Simulation summary

* Hf₄Co₇Ge₆ [Im3̄m, #229], W(Hf), 1 in 8: HSE06 hybrid DFT (remark: doubtful: the cell isn't fully relaxed) near-Fermi-level density of states (DOS, window half-width ≈ 0.4 eV) 0.229 states/eV per atom, spin polarization P close to the Fermi level 31.95 %, total spin magnetic moment of the cell 20.01 μB, maximum atom-resolved spin moment 1.786 μB
* PtPdAuBi [F4̄3m, #216], Mg(Bi), 1 in 8: r2SCAN meta-GGA substitution energy -1.3 eV
* Mg₆Bi₂N [Fm3̄m, #225], (111)-oriented surface, 10.4 Å film: DFT (PBEsol) surface energy 0.6 J/m2
* MgRh₂PdB [P4/mmm, #123], neutral Vac(B), 30-atom cell: DFT (PBEsol) near-Fermi-level density of states (DOS, window half-width ≈ 0.4 eV) 0.881 states/eV per atom
* Ta₄W₅ [I4/mmm, #139], vanadium substitutional on W (next to 8 W), 1 in 15: HSE06 hybrid DFT substitution energy 0.3 eV
* Nb2VW [P4/mmm], Mn substituting for V, 1 in 8: HSE06 hybrid DFT (remark: not the ground state; doubtful) substitution energy 1.2 eV
* Mo₃Al₈ [C2/m, #12], Au(Mo) (11-fold site), 1 in 9: HSE06 hybrid DFT substitution energy 1.5 eV
* Ba₂In₃Ga₄Sn [P4̄m2, #115], neutral Vac(Ga) (site 3 of 3), 30-atom cell, from the pure elements: r2SCAN meta-GGA energy of formation 0.8 eV
* Ag₄Al₃ [R3, #146], neutral Vac(Ag) (site 1 of 2), 28-atom cell: DFT (PBEsol) near-Fermi-level density of states (DOS, window half-width ≈ 0.4 eV) 0.313 states/eV per atom
* Rb2PdH4 [P42/mnm], (100) surface, 14.5 Å film: DFT (PBEsol) surface energy 0.2 J/m2
* Bi₃AsSe₃ [P2₁/m, #11], (010)-oriented surface, 4.2 Å film: HSE06 hybrid DFT surface energy 0.2 J/m2
* PtSSe [P3̄m1, #164], neutral Vac(Se), 24-atom cell, from the pure elements: rev-vdW-DF2 energy of formation 1.9 eV